Calculated properties

Task: estimate the r2SCAN+SOC result for O3 Pb2 (Cmcm) (remark: The undoped crystal's own electrons and holes change the coefficient by 10 μV/K or more up to 10¹⁸ per cm³ at 900 K, and the second set's often at heavier doping and lower temperature too. Those values hang on the gap, and on giving electrons and holes the same relaxation time. r2SCAN usually makes a gap too narrow. HSE06 gives these bands a gap of 1.86 eV).
Answer: undoped conductivity over relaxation time (600 K) 3.9e-05 ×10¹⁸ per Ω m s

Task: estimate the r2SCAN+rVV10 result for the 193Ir Mössbauer spectrum of CaIrF6 (C2/m).
Answer: quadrupole splitting (Ir) -6.31 mm/s, field gradient Vzz (Ir) -40.3 ×10²¹ V/m² and field gradient's asymmetry (Ir) 0.30

Q: What does r2SCAN meta-GGA give for Co3 Fe1 Ir1 (C2/m)?
A: The field gradient Vzz (Ir) is 1.10 ×10²¹ V/m², the field gradient's asymmetry (Ir) is 0.98, the quadrupole coupling size (Ir) is 21.8 MHz and the highest NQR line (Ir) is 12.5 MHz.

Task: estimate the HSE06 hybrid DFT result for Ce3 Li5 S8 (R-3m).
Answer: sizes of the largest moments within atomic spheres (Ce) 0.98 μB

Task: estimate the G₀W₀@r2SCAN, plus r2SCAN's shift by spin-orbit coupling result for wurtz-stannite Cu2CdSiS4 (at the r²SCAN equilibrium geometry).
Answer: theoretical least direct gap 2.34 eV
As measured, it has a band gap of 2.45 eV (orthorhombic).

Task: estimate the r2SCAN meta-GGA result for Al4 Fe5 Si1 (P4/mmm).
Answer: band centre from the Fermi level (filled shells, Fe 3d) -2.37 eV, band centre from the Fermi level (filled shells, Al 3p) -4.23 eV and band centre from the Fermi level (filled shells, Si 3p) -5.13 eV

Q: What does r2SCAN+SOC give for Y3Fe7Ga2 (R-3m)?
A: The magnetic anisotropy constant is -0.19 MJ/m³ and the magnetic anisotropy energy is -0.032 meV per magnetic atom.

Task: estimate the r2SCAN with HSE06 band edges result for interstitial H in Sr2NF (Fd-3m) (in the growth that favours it most).
Answer: formation energy with Fermi level in mid gap 0.07 eV

Task: estimate the r2SCAN+rVV10 with HSE06 band edges result for the point defect S_F in C8H4F3N (P21/c) (defect on 4e at 0.2, 0.61, 0.25, at the chemical potentials of the phases the host would decompose to).
Answer: formation energy with Fermi level at valence band top (charge +1) 0.63 eV

Task: estimate the HSE06+SOC result for negative charge carriers (e⁻) in cubic Zn2Ti3O8.
Answer: Seebeck coefficient at 900 K (doping 1e+21 per cm³) -85 μV/K

Q: What does r2SCAN meta-GGA give for the Mössbauer hyperfine parameters of 193Ir in Ir1 La1 O3 (Pnma)?
A: The quadrupole splitting (Ir) is -0.98 mm/s, the field gradient Vzz (Ir) is -6.17 ×10²¹ V/m² and the field gradient's asymmetry (Ir) is 0.46.

Task: estimate the r2SCAN meta-GGA result for the 197Au Mössbauer spectrum of Pd4AuBi (C2/m).
Answer: quadrupole splitting (Au) 1.63 mm/s, field gradient Vzz (Au) 15.4 ×10²¹ V/m² and field gradient's asymmetry (Au) 0.12